compound  space group  system  method  electron affinity [eV]  experiment
brookite TiO2  Pbca  (010) surface, 13.9 Å film  GGA-PBE  5.45  TiO2 (phase not stated): electron affinity = 3.9 eV
Sb2 Se3  Pnma  sheet, 2-layer slab  HSE06+D3(BJ)  4.11  Sb2 Se3 (Pnma): electron affinity = 4.15 eV
O3 Y2  -  (0001) film, around 10 angstroms thick, outermost yttrium swapped out for gallium  WC  2.63  -
Pt1 S1 Se1  P-3m1  sheet, 4-layer slab  GGA-PBE  4.48  -